Simulation summary

HSE06+D3(BJ) run on BSe (space group R-3m), -0.8% biaxial strain in the (0001) plane finished: calculated smallest direct gap = 4.006 eV, energy relative to the unstrained cell = 2.201 meV/atom, mean in-plane stress, positive in tension = -2.715 GPa
HSE06 run on tetragonal Sr2SiO4 (space group I4/mmm, #139), with the lattice vectors of Ca2SiO4 finished: calculated smallest direct gap = 6.125 eV
TASK run on Cd2Zn3S3Se2 (space group Imm2), +3% biaxial strain in the (010) plane, other dimensions held finished: calculated smallest direct gap = 2.468 eV
GW (G₀W₀@r2SCAN) run on Cd5SSe3Te (space group R3m), at 2 GPa finished: calculated smallest direct gap = 0.987 eV